r²SCAN predicts that Sr2CoH4 (space group I4/mmm) has a ρ of 3.92 g/cm3, an energy above the convex hull of competing phases of 135 meV atom⁻¹, an atomization energy per atom of 2.95 eV atom⁻¹ and a density of states at the Fermi energy of 0.15 per eV per atom.
HSE06 gives KSb5S8 (space group Pc) a calculated minimum vertical gap between the valence and conduction bands of 2.22 eV. In experiments on KSb5S8 (Pc), the optical gap is 1.82 eV (crystalline).